First-principles data

| Crystal | Space group | Theory | Bulk modulus B [GPa] |
|---|---|---|---|
| RbKPb2P2 | P3m1, trigonal | PET-MAD-S 1.6 (machine-learned potential) | 27 |
| BaSr2CaSb2O | I4mm, tetragonal | MACE-MPA-0 (machine-learned potential) | 35 |